Computed values

KSbTeO6 (P312)
functional: r2SCAN
average K Bader charge: 0.90 e
average Sb Bader charge: 3.04 e
average Te Bader charge: 3.39 e
average O Bader charge: -1.22 e